First-principles data

## TaZrHf3S10 (P3m1), neutral vacancy on the S sublattice (site 5 of 10), 45-atom cell
rVV10 results
mean density of states in a window of roughly ±0.4 eV centred on EF: 0.367 states/eV per atom

## SrMg7Al5 (Cm), neutral Mg-on-Al antisite (12-fold site), 26-atom cell
rSCAN results
mean density of states in a window of roughly ±0.4 eV centred on EF: 0.362 states/eV per atom

## ScY2MgC (P4/mmm), Hf substitutional on Sc, 1 in 6
HSE results
mean density of states in a window of roughly ±0.4 eV centred on EF: 0.602 states/eV per atom

## ordered InAs0.5Sb0.5 (Pmc21)
GGA-PBEsol results
average volume per atom: 31.3 Å³ per atom

## MgBaSiS4 (P21/m), neutral vacancy on the S sublattice (site 1 of 3), 28-atom cell, from the pure elements
GGA-PBEsol results
formation energy E_f: 2.18 eV

## Zn2Au2MgSr (P-3m1), (11-20)-oriented surface, 4.5 Å film
r²SCAN results
mean nearest-neighbor separation: 2.747 angstrom
separation of the film's two opposite outermost atomic planes: 2.669 angstrom
minimum interatomic distance: 2.611 angstrom

## Sn4NiPd2 (R-3m), Ga substitutional on Sn (7-fold site), 1 in 16
PET-OMAD-S (machine-learned potential) results
substitution energy: -0.12 eV

## MgCaSb2, (100) thin film, about 9 Å thick ({100} on the underlying tetragonal axes), with Zn for the outermost Mg
HSE results
calculated VBM–CBM gap: 0.56 eV

## CoNbTa (Fmmm), (110)-oriented surface, 4.3 Å film
SOGGA results
WF: 4.10 eV

## La2S3 (C2/m), neutral vacancy on the S sublattice (site 2 of 2), 30-atom cell
r2SCAN+D3(BJ) results
remark: doubtful: the moment doesn't fit the electron count, so bands are partly filled on this k-mesh
calculated widest band gap in the vicinity of the Fermi level: 1.589 eV
calculated highest occupied to lowest unoccupied eigenvalue gap: 0.000 eV
experimental value: undoped La2S3 (phase not stated): band gap 2.8 eV

## InAl7N8 (Cm), neutral Al vacancy (site 3 of 5), 32-atom cell, from the pure elements
r2SCAN+rVV10 results
remark: doubtful: it includes the strain energy of another functional's geometry
formation energy E_f: 9.15 eV

## Cs2SrMnBr6 (P-3m1), (10-10) surface, 20.0 Å film
GGA-PBEsol results
E_vac − E_VBM: 4.72 eV

## SnBa3S4 (Pmm2), neutral vacancy on the S sublattice (next to 5 Ba and 1 Sn), 32-atom cell
BEEF-vdW results
calculated widest band gap in the vicinity of the Fermi level: 0.977 eV
calculated highest occupied to lowest unoccupied eigenvalue gap: 0.000 eV

## wurtzite MnTe, (11-20)-oriented surface, 8.9 Å film
optB86b-vdW results
remark: not the ground state
mean density of states in a window of roughly ±0.2 eV centred on EF: 0.638 states/eV per atom
spin polarization near EF: -69.35 %
highest spin moment of any atom: 4.314 μ_B

## SnPbS2 (Pmmn), (010)-oriented surface, 8.8 Å film
r²SCAN results
E_vac − E_VBM: 4.06 eV

## Lu2Ni2In, (100) film, about 7 Å thick, with La for the outermost Lu
GGA-PBEsol results
mean nearest-neighbor separation: 2.598 angstrom
geometric thickness (center to center of the outermost atoms): 6.441 angstrom
substituent–host NN distance in the slab: 2.754 angstrom